1. clean Mo(110), inhibitor layer of ethanol (bound by EtOH → C2H5O* + ½ H2), 1.54 nm² periodic slab model: r²SCAN+rVV10 (remark: this method missed its lab check on layers' densities and losses) reaction energy per newly adsorbed molecule as the surface density rises from 5.2 to 5.9 molecules/nm² -0.74 eV, reaction energy per newly adsorbed molecule as the surface density rises from 5.9 to 6.5 molecules/nm² -0.49 eV
2. clean TiN(100) surface, ordered monolayer of the carboxylic acid C13H10O2 (R-COOH → RCOO* + ½ H2, R = biphenyl-4-yl): BEEF-vdW on rev-vdW-DF2 geometries (remark: not checked against measurements; a small difference, which magnifies errors) differential reaction energy per molecule from 3.20 to 3.74 molecules/nm² (negative = favorable) -3.3 eV, differential reaction energy per molecule from 3.74 to 4.48 molecules/nm² (negative = favorable) -2.4 eV
3. bare monoclinic HfO2(-111), ordered monolayer of the thiol C6H5F9S (R-SH → RS* + H*, R = 1H,1H,2H,2H-perfluorohexyl, H* on a surface anion): optB88-vdW on rev-vdW-DF2 geometries (remark: not checked against measurements; a small difference, which magnifies errors; at one density or more, protons moved, so the layer isn't quite the equation's product) differential reaction energy per molecule from 2.29 to 3.44 molecules/nm² (negative = favorable) -1.5 eV
4. clean W(110), inhibitor layer of trimethylamine (bound by NMe3 → C3H8N* + ½ H2), 1.48 nm² periodic slab model: optB88-vdW//r²SCAN+rVV10 (remark: r2SCAN+rVV10 missed its lab check on layers' densities and losses) reaction energy per newly adsorbed molecule as the surface density rises from 0 to 0.7 molecules/nm² -1.27 eV, reaction energy per newly adsorbed molecule as the surface density rises from 0.7 to 1.3 molecules/nm² -1.12 eV
5. bare rutile TiO2(110), ordered monolayer of the phosphonic acid C8H19O3P (R-PO(OH)2 → RPO3H* + H*, R = octyl, H* on a surface anion): optB88-vdW on rev-vdW-DF2 geometries (remark: not checked against measurements; sensitive to the slab's thickness; a small difference, which magnifies errors; at one density or more, protons moved, so the layer isn't quite the equation's product) differential reaction energy per molecule from 2.61 to 3.49 molecules/nm² (negative = favorable) -2.8 eV
6. amorphous SiO2 with 4.1 OH per nm², inhibitor layer of benzotriazole (bound by benzotriazole + OH* → C6H4N3* + H2O), 1.45 nm² cell: r²SCAN+rVV10 (remark: this method missed its lab check on layers' densities and losses; one patch of a glass that a learned potential made; the full layer is unfavourable at 200 °C and 100 Pa; the slab has a lower form) reaction energy per newly adsorbed molecule as the surface density rises from 1.4 to 2.1 molecules/nm² 0.56 eV, reaction energy per newly adsorbed molecule as the surface density rises from 2.1 to 2.8 molecules/nm² 0.78 eV
7. amorphous Al2O3 with 7.2 OH per 100 Å² of surface, inhibitor layer of 1,2-ethanedithiol (bound by ethanedithiol + OH* → C2H5S2* + H2O), 1.11 nm² periodic slab model: optB88-vdW//r²SCAN+rVV10 (remark: r2SCAN+rVV10 missed its lab check on layers' densities and losses; one patch of a glass that a learned potential made; the full layer is unfavourable at 200 °C and 100 Pa; the slab has a lower form) reaction energy per newly adsorbed molecule as the surface density rises from 1.8 to 2.7 molecules/nm² 0.09 eV, reaction energy per newly adsorbed molecule as the surface density rises from 2.7 to 3.6 molecules/nm² 0.47 eV
8. clean Cu(111), inhibitor layer of 1,2-ethanedithiol (bound by ethanedithiol → C2H5S2* + ½ H2), 1.48 nm² periodic slab model: r²SCAN+rVV10 (remark: this method missed its lab check on layers' densities and losses) reaction energy per newly adsorbed molecule as the surface density rises from 0 to 0.7 molecules/nm² -1.85 eV, reaction energy per newly adsorbed molecule as the surface density rises from 0.7 to 1.3 molecules/nm² -1.81 eV, reaction energy per newly adsorbed molecule as the surface density rises from 1.3 to 2 molecules/nm² -1.79 eV, reaction energy per newly adsorbed molecule as the surface density rises from 2 to 2.7 molecules/nm² -1.77 eV, reaction energy per newly adsorbed molecule as the surface density rises from 2.7 to 3.4 molecules/nm² -1.64 eV, reaction energy per newly adsorbed molecule as the surface density rises from 3.4 to 4 molecules/nm² -1.20 eV